DFT results

Compound	Space group	Case	Functional	Result
Ga2TeSe	R3m, rhombohedral	uniaxially strained by +2.25% along [1-100]	PBE+D3(BJ)	strain energy 2.936 meV/atom; σ_uniaxial (tensile > 0) 1.527 GPa
1T-HfSe2	P-3m1	-4.5% biaxial strain in the (0001) plane	MACE-MPA-0+D3(BJ) (machine-learned potential)	strain energy 42.39 meV/atom; ⟨σ∥⟩ (tension positive) -6.902 GPa